{"compound": "amorphous In-Ga-Zn oxide (In:Ga:Zn = 10:1:1)", "system": "O atom (bonded to 3 In and 1 Zn; 3.32 Å from the defect) at an O vacancy holding two H (charge +2; as one H on metal and a hydroxyl; the missing O was bonded to 2 Ga and 1 Zn; nearest metals Ga at 1.8 Å, Zn at 1.9 Å, Ga at 2.8 Å, Ga at 3.2 Å and In at 3.5 Å)", "method": "LAK on r2SCAN geometries", "remark": "such values missed their lab check; a learned potential made the glass", "¹⁷O C_Q [MHz]": 2.47}
{"compound": "amorphous ternary oxide containing indium and gallium in a mole ratio of 3 to 1", "system": "O atom (bonded to 4 In; 2.35 Å from the defect) at an O vacancy (charge +2; the missing O was bonded to 3 In and 1 Ga; nearest metals In at 2.1 Å, In at 2.2 Å, In at 2.6 Å, Ga at 2.6 Å and In at 3.6 Å)", "method": "HSE06 on r2SCAN geometries", "remark": "such values missed their lab check; a learned potential made the glass", "¹⁷O C_Q [MHz]": -1.28}
{"compound": "amorphous ternary oxide containing gallium and zinc in a mole ratio of 1 to 5", "system": "O atom (bonded to 1 Ga and 3 Zn; 3.76 Å from the defect) at an O vacancy (charge +2; the missing O was bonded to 4 Zn; nearest metals Zn at 2.1 Å, Zn at 2.4 Å, Zn at 2.5 Å, Zn at 2.5 Å and Zn at 3.0 Å)", "method": "HSE06 on r2SCAN geometries", "remark": "such values missed their lab check; a learned potential made the glass", "¹⁷O C_Q [MHz]": -2.07}
{"compound": "amorphous ternary oxide containing indium and zinc in a mole ratio of 1 to 2", "system": "O atom (bonded to 1 In and 3 Zn; 3.03 Å from the defect) at two interstitial H from a split H2 (charge 0; as one H on metal and a hydroxyl; the metals nearest to either H are Zn at 1.6 Å, Zn at 2.4 Å, Zn at 2.4 Å, Zn at 2.5 Å and In at 2.6 Å)", "method": "r²SCAN", "remark": "such values missed their lab check; a learned potential made the glass", "¹⁷O C_Q [MHz]": -1.11, "EFG tensor asymmetry": 0.88}
{"compound": "amorphous ternary oxide containing gallium and zinc in a mole ratio of 2 to 1", "system": "O atom (bonded to 2 Ga and 1 Zn; 3.07 Å from the defect) at an O vacancy (charge +2; the missing O was bonded to 2 Ga and 1 Zn; nearest metals Ga at 1.8 Å, Zn at 2.3 Å, Ga at 2.4 Å, Ga at 3.1 Å and Ga at 3.1 Å)", "method": "r²SCAN", "remark": "such values missed their lab check; a learned potential made the glass", "¹⁷O C_Q [MHz]": 4.81, "EFG tensor asymmetry": 0.34}
{"compound": "amorphous In-Ga-Zn oxide (In:Ga:Zn = 2:1:2)", "system": "O atom (bonded to 1 In and 2 Zn at 1.94 to 2.07 Å), defect-free, quenched sample 5", "method": "r²SCAN", "remark": "such values missed their lab check; a learned potential made the glass", "¹⁷O C_Q [MHz]": -2.19, "EFG tensor asymmetry": 0.84}
{"compound": "amorphous ternary oxide containing gallium and zinc in a mole ratio of 1 to 2", "system": "O atom (bonded to 2 Ga and 1 Zn at 1.83 to 1.98 Å), defect-free, melt-quenched sample 4", "method": "HSE06 on r2SCAN geometries", "remark": "such values missed their lab check; a learned potential made the glass", "¹⁷O C_Q [MHz]": 5.98}
{"compound": "amorphous In-Ga-Zn-O (In:Ga:Zn = 1:4:1)", "system": "O atom (bonded to 1 In and 2 Ga; 2.99 Å from the defect) at an O vacancy (charge 0; the missing O was bonded to 3 Ga and 1 Zn; nearest metals Ga at 1.4 Å, Ga at 1.8 Å, Ga at 2.4 Å, Zn at 2.5 Å and Ga at 3.7 Å)", "method": "r²SCAN", "remark": "such values missed their lab check; a learned potential made the glass", "¹⁷O C_Q [MHz]": 5.49, "EFG tensor asymmetry": 0.21}
{"compound": "amorphous ternary oxide containing indium and zinc in a mole ratio of 1 to 5", "system": "O atom (bonded to 4 Zn; 3.32 Å from the defect) at an O vacancy (charge 0; the missing O was bonded to 2 In and 2 Zn; nearest metals In at 1.7 Å, Zn at 1.9 Å, Zn at 2.1 Å, In at 2.9 Å and Zn at 3.2 Å)", "method": "r²SCAN", "remark": "such values missed their lab check; a learned potential made the glass; it may ionize in a larger cell", "¹⁷O C_Q [MHz]": -1.48, "EFG tensor asymmetry": 0.81}
{"compound": "amorphous In-Ga-Zn-O (In:Ga:Zn = 5:1:6)", "system": "O atom (neighbours Zn at 1.93 Å (which has 4 O), In at 2.13 Å (6 O), In at 2.20 Å (5 O); 2.59 Å from the defect) at interstitial H (charge -1; as H on metal; nearest metals In at 1.9 Å, In at 2.1 Å, Zn at 2.7 Å, Zn at 2.9 Å and In at 3.1 Å)", "method": "r²SCAN", "remark": "such values missed their lab check; a learned potential made the glass; usually not the lowest form at this charge", "¹⁷O C_Q [MHz]": 2.38, "EFG tensor asymmetry": 0.44}
{"compound": "amorphous In-Ga-Zn-O (In:Ga:Zn = 1:1:2)", "system": "O atom (bonded to 1 Ga and 3 Zn; 3.60 Å from the defect) at interstitial H (charge -1; as a hydroxyl; nearest metals Zn at 2.4 Å, Zn at 2.5 Å, Zn at 2.5 Å, Ga at 2.5 Å and Zn at 2.9 Å)", "method": "r²SCAN", "remark": "such values missed their lab check; a learned potential made the glass; it may ionize in a larger cell; metals trap two of the electrons, and in HSE06 such forms are almost never as stable as charge +1", "¹⁷O C_Q [MHz]": -2.71, "EFG tensor asymmetry": 0.54}
{"compound": "amorphous In-Ga-Zn-O (In:Ga:Zn = 4:1:1)", "system": "O atom (bonded to 2 In, 1 Ga and 1 Zn at 1.86 to 2.19 Å), defect-free, melt-quenched sample 7", "method": "HSE06 on r2SCAN geometries", "remark": "such values missed their lab check; a learned potential made the glass", "¹⁷O C_Q [MHz]": 2.92}